polar orthorhombic Hf0.5Zr0.5O2 (space group Pca2_1) with 6.25% of the cations replaced by Sr and 12.5% by Nb, zero external stress, one Hf13Zr13Nb4Sr2O64 SQS supercell, one domain, index 1 for the long axis and 3 for the polar axis, pointing along P relative to fluorite by DFT (LDA) (remark: not checked against measurements) → elastic constant C11 362 GPa, elastic constant C22 375 GPa, elastic constant C33 385 GPa, elastic constant C23 136 GPa, elastic constant C13 127 GPa, elastic constant C12 151 GPa
polar orthorhombic (Pca21) HfO2 with Ho on 18.8% of the cation sites and compensating vacancies on 4.69% of the O sites, zero external stress, one Hf26Ho6O61 SQS supercell, one domain, index 1 for the long axis and 3 for the polar axis, pointing along P relative to fluorite by DFT-HSE06 (remark: not checked against measurements; the polar phase is strongly distorted) → elastic constant C11 337 GPa, elastic constant C22 401 GPa, elastic constant C33 401 GPa, elastic constant C23 130 GPa, elastic constant C13 106 GPa, elastic constant C12 118 GPa
wurtzite GaN with Be on 25% of the cation sites and Zr on 25% of the cation sites, stress-free, one quasi-random Ga24Be12Zr12N48 cell, single domain by r2SCAN+rVV10 (remark: not checked against measurements) → elastic constant C11 259 GPa, elastic constant C12 133 GPa, elastic constant C13 117 GPa, elastic constant C33 261 GPa, elastic constant C44 85 GPa
wurtzite-structure GaN containing 8.33 at.% lithium and 16.7 at.% zirconium relative to total cations, stress-free, Ga36Zr8Li4N48 SQS supercell, one configuration, monodomain by DFT-r2SCAN (remark: not checked against measurements) → elastic constant C11 278 GPa, elastic constant C12 122 GPa, elastic constant C13 101 GPa, elastic constant C33 248 GPa, elastic constant C44 76 GPa
wurtzite-type ZnS with cadmium substituted on 33.3% of the cation sites, stress-free, Zn32Cd16S48 SQS supercell, one configuration, monodomain by DFT (LDA) (remark: not checked against measurements) → elastic constant C11 118 GPa, elastic constant C12 62 GPa, elastic constant C13 52 GPa, elastic constant C33 139 GPa, elastic constant C44 24 GPa
polar orthorhombic (Pca2_1) ZrO2, La on 6.25% of cation sites, Sc on 6.25% of cation sites, compensating O vacancies on 3.12% of O sites, zero external stress, one Zr28La2Sc2O62 SQS supercell, one domain, index 1 for the long axis and 3 for the polar axis, pointing along P relative to fluorite by r2SCAN+rVV10 (remark: not checked against measurements; a more distorted form of the stress-free polar phase is lower) → elastic constant C11 333 GPa, elastic constant C22 348 GPa, elastic constant C33 355 GPa, elastic constant C23 123 GPa, elastic constant C13 112 GPa, elastic constant C12 136 GPa
12.5% Ce-substituted polar orthorhombic ZrO2 (Pca21) with layer-by-layer dopant filling of adjacent cation planes normal to a, cell and ions relaxed to zero stress, Zr28Ce4O64 cell, single-domain state, 1 along the long axis, 3 along P measured from the fluorite phase by DFT-r2SCAN (remark: not checked against measurements) → elastic constant C11 329 GPa, elastic constant C22 367 GPa, elastic constant C33 355 GPa, elastic constant C23 123 GPa, elastic constant C13 102 GPa, elastic constant C12 135 GPa
polar orthorhombic ZrO2 (space group Pca2_1) with 6.25% of the cations replaced by Ge and 6.25% by Sn, zero external stress, one Zr28Ge2Sn2O64 SQS supercell, one domain, index 1 for the long axis and 3 for the polar axis, pointing along P relative to fluorite by r2SCAN+rVV10 (remark: not checked against measurements) → elastic constant C11 241 GPa, elastic constant C22 362 GPa, elastic constant C33 367 GPa, elastic constant C23 124 GPa, elastic constant C13 65 GPa, elastic constant C12 94 GPa
polar orthorhombic HfO2 (Pca2₁) with C on 1.56% of anion sites, charge-compensated by vacancies on 1.56% of O sites, cell and ions relaxed to zero stress, Hf32CO62 cell, single-domain state, 1 along the long axis, 3 along P measured from the fluorite phase by DFT-HSE06 (remark: not checked against measurements) → elastic constant C11 365 GPa, elastic constant C22 429 GPa, elastic constant C33 428 GPa, elastic constant C23 138 GPa, elastic constant C13 108 GPa, elastic constant C12 141 GPa
polar orthorhombic ZrO2 (space group Pca2_1) with 3.12% of the cations replaced by Si and 3.12% by Ti, zero external stress, one Zr30SiTiO64 SQS supercell, one domain, index 1 for the long axis and 3 for the polar axis, pointing along P relative to fluorite by DFT-r2SCAN (remark: not checked against measurements; the polar phase is strongly distorted) → elastic constant C11 268 GPa, elastic constant C22 399 GPa, elastic constant C33 402 GPa, elastic constant C23 143 GPa, elastic constant C13 99 GPa, elastic constant C12 115 GPa
polar orthorhombic (Pca21) ZrO2 with Sn on 6.25% of the cation sites, (111) film at -2% biaxial strain, one quasi-random Zr30Sn2O64 cell, single domain, axis 1 the long one and 3 along the polarization as counted from fluorite by DFT (LDA) (remark: not checked against measurements) → elastic constant C11 434 GPa, elastic constant C22 399 GPa, elastic constant C33 360 GPa, elastic constant C23 135 GPa, elastic constant C13 141 GPa, elastic constant C12 190 GPa
polar orthorhombic Hf0.5Zr0.5O2 (space group Pca2_1) with 3.12% of the cations replaced by Zn and 3.12% by W, zero external stress, one Hf15Zr15ZnWO64 SQS supercell, one domain, index 1 for the long axis and 3 for the polar axis, pointing along P relative to fluorite by DFT (LDA) (remark: not checked against measurements) → elastic constant C11 392 GPa, elastic constant C22 392 GPa, elastic constant C33 375 GPa, elastic constant C23 133 GPa, elastic constant C13 124 GPa, elastic constant C12 159 GPa